Calculated properties

- ordered AlSb$_{0.75}$As$_{0.25}$ (P2$_1$, No. 4): LDA (remark: doubtful: it includes the strain energy of another functional's geometry) AlAs–AlSb mixing energy (Pa-3 endmembers as reference) 15.45 meV/atom